r²SCAN+rVV10 run on B4 Mg1 Mo4 (space group P-4m2), (001) surface finished: surface energy σ = 0.84 J/m²
PBE run on platinum Σ5(310) tilt boundary with boron as a segregated impurity finished: E_GB = 0.335 J/m², strengthening/embrittling energy (positive if embrittling) = 0.086 eV per solute, segregation energy of the most weakly bound solute = -0.878 eV, dilation perpendicular to the boundary plane = 0.623 Å
vdW-DF-cx run on ScHF (space group R-3m) finished: net magnetic moment μ = 0.00 μB/atom
PBE run on Cd1 Pt2 Sr2 (space group Immm), (011) surface finished: surface energy σ = 0.65 J/m²
r2SCAN run on Mo7 N12 W1 (space group C2), (001) surface finished: surface energy σ = 2.33 J/m²
RPBE run on B82 Ni2In, compare: mixture finished: DFT-RPBE band gap energy E_g = 0.00 eV
r2SCAN run on N2 Th1 Y1 (space group I41/amd) finished: average volume per atom = 16.1 A^3/atom
r²SCAN, with faces that PET-OMat relaxed and DFT didn't run on kyawthuite (BiSbO4) (space group C2/c) finished: nanoparticle formation energy at a size of 5 nm, from slabs relaxed only with a machine-learned interatomic potential = -1.441 eV atom⁻¹
r2SCAN run on LaScSi (space group I4/mmm) finished: average volume per atom = 25.7 A^3/atom
r2SCAN run on Cl24 Cs1 Nb4 Rb3 (space group P2) finished: average volume per atom = 28.7 A^3/atom
HSE06 run on GaAlWO6 (space group P42nm) finished: computed minimum direct band gap = 2.90 eV
VASP (PBE, full mesh) run on Se impurity in 8-µm-thick silicon with a doping concentration of 3 × 10¹⁴ cm⁻³ finished: energy of the first level measured from the valence-band edge = 0.382 eV, last level's depth below the conduction band minimum = 0.433 eV, log₁₀ J_d = -16.4 A/cm²